compound; system; functional; remark; result
m-ZrO₂ (1̄01) slab in vacuum (P21/c, 8 cation layers); before adsorption; r²SCAN+rVV10; "the same calculation in HSE06 missed its lab check; the k-mesh can miss a band edge"; ionisation energy (from the bulk band edge, mean of both faces) 6.67 eV
free-standing (111) slab of polar orthorhombic (Pca21) Hf₀.₅Zr₀.₅O₂ with 2 cation layers; polar c axis, layer-by-layer Hf/Zr ordering, OH⁻ and H⁺ adsorbed on the positive and negative faces respectively, each at 1 per 45 Å²; HSE06 on r²SCAN+rVV10 geometries; "not checked against measurements; sensitive to the arrangement of H; the k-mesh can miss a band edge"; "ionisation energy (polarization's positive face) 7.33 eV; ionisation energy (polarization's negative face) 6.92 eV; electron affinity (polarization's positive face) 2.14 eV; electron affinity (polarization's negative face) 1.72 eV; theoretical band gap (counting any surface states) 5.19 eV"
m-HfO₂ (100) slab in vacuum (P21/c, 6 cation layers); pristine surfaces, ε_biaxial = +1.5%; one-shot HSE06 on r²SCAN+rVV10 orbitals and geometries; "not checked against measurements; the k-mesh can miss a band edge"; "ionisation energy (mean of both faces) 8.30 eV; electron affinity (mean of both faces) 3.00 eV; theoretical band gap (counting any surface states) 5.29 eV"